DFT results

ZrGe in P21/m by DFT-HSE06 => mean density of states in a window of roughly ±0.4 eV centred on E_F 0.296 states/eV per atom
In6As2Se3S in C2 by DFT-r2SCAN => mean density of states in a window of roughly ±0.4 eV centred on E_F 0.268 states/eV per atom, shear modulus (VRH average) 31.91 GPa, Young's modulus E in the Hill approximation 82.12 GPa, highest zone-center phonon frequency of the computed cell 181.9 cm⁻¹, Poisson's ratio ν_H in the Hill approximation 0.287, longitudinal sound velocity v_l (polycrystalline) 4.066 km s⁻¹
Ti4Cr4C3N in I4mm by DFT (LDA) => mean density of states in a window of roughly ±0.4 eV centred on E_F 0.427 states/eV per atom
Hf2ZrTe5Se in Cm by DFT (LDA) => mean density of states in a window of roughly ±0.4 eV centred on E_F 0.285 states/eV per atom
ZrTiSi2 in Pmc21 by TM => mean density of states in a window of roughly ±0.4 eV centred on E_F 0.368 states/eV per atom
NbReMo2Se8 in Pmm2, under biaxial strain of +3% in the (010) plane by TM => mean density of states in a window of roughly ±0.4 eV centred on E_F 0.422 states/eV per atom
AgAl in Pmma by revTPSS => mean density of states in a window of roughly ±0.4 eV centred on E_F 0.222 states/eV per atom
WTlOI3Br in Cm by optB86b-vdW => mean density of states in a window of roughly ±0.4 eV centred on E_F 0.549 states/eV per atom
TiPd3Zn2 in P4/mmm by r²SCAN+D3(BJ) => mean density of states in a window of roughly ±0.4 eV centred on E_F 0.401 states/eV per atom, degree of spin polarisation around E_F 19.63 %, maximum spin magnetic moment on a single atom 0.678 μ_B
Ta3OsRu2Fe3Zn3 in Imm2 by BLYP => mean density of states in a window of roughly ±0.4 eV centred on E_F 0.865 states/eV per atom, degree of spin polarisation around E_F -45.86 %, maximum spin magnetic moment on a single atom 0.806 μ_B
LaMn2Ge2N in Cmmm, under biaxial strain of +1% in the (001) plane by HSE03 => mean density of states in a window of roughly ±0.4 eV centred on E_F 0.417 states/eV per atom, maximum spin magnetic moment on a single atom 3.834 μ_B, strain energy E_s 1.751 meV per atom, mean biaxial stress (tension positive) 1.596 GPa
Ca2Ru2GaSi in P4mm by DFT-r2SCAN => mean density of states in a window of roughly ±0.4 eV centred on E_F 0.531 states/eV per atom, highest zone-center phonon frequency of the computed cell 376.7 cm⁻¹
trigonal barium silicide in P-3m1 by DFT (LDA) => mean density of states in a window of roughly ±0.4 eV centred on E_F 0.355 states/eV per atom
Ca2Co4B4ON in Cmmm, uniaxial strain ε = +1.2% along [100] by r²SCAN+rVV10 => mean density of states in a window of roughly ±0.4 eV centred on E_F 0.508 states/eV per atom, strain energy E_s 1.489 meV per atom, uniaxial tensile stress (negative in compression) 3.742 GPa
SrGaB2S3O3 in P1 by rVV10 => mean density of states in a window of roughly ±0.4 eV centred on E_F 0.192 states/eV per atom
TaRu2Pt in C2/m by r²SCAN+SOC => mean density of states in a window of roughly ±0.4 eV centred on E_F 0.695 states/eV per atom
CaIn4Sb2 in C2/m by DFT-HSE06 => mean density of states in a window of roughly ±0.4 eV centred on E_F 0.414 states/eV per atom, highest zone-center phonon frequency of the computed cell 183.2 cm⁻¹
Rh4Ni2AlIn5 in I4/mmm by WC => mean density of states in a window of roughly ±0.4 eV centred on E_F 0.450 states/eV per atom
TaNb3P4O4 in Cm by r²SCAN+D3(BJ) => mean density of states in a window of roughly ±0.4 eV centred on E_F 0.254 states/eV per atom
hcp scandium in P63/mmc by TM => mean density of states in a window of roughly ±0.4 eV centred on E_F 1.717 states/eV per atom
La4Ga2Al4SnGe in Imm2 by DFT-r2SCAN => mean density of states in a window of roughly ±0.4 eV centred on E_F 0.422 states/eV per atom, highest zone-center phonon frequency of the computed cell 359.2 cm⁻¹
TaMn2Ga in P4/mmm by DFT (LDA) => mean density of states in a window of roughly ±0.4 eV centred on E_F 0.766 states/eV per atom, degree of spin polarisation around E_F -45.74 %, maximum spin magnetic moment on a single atom 1.298 μ_B
Co4GaAlSn2 in Pmmm by DFT-PBEsol => mean density of states in a window of roughly ±0.4 eV centred on E_F 0.538 states/eV per atom, degree of spin polarisation around E_F -4.67 %, shear modulus (VRH average) 74.86 GPa, Young's modulus E in the Hill approximation 196.2 GPa, highest zone-center phonon frequency of the computed cell 296.0 cm⁻¹, maximum spin magnetic moment on a single atom 0.668 μ_B
CSi11 in P-4m2 by DFT-PBEsol => mean density of states in a window of roughly ±0.4 eV centred on E_F 0.071 states/eV per atom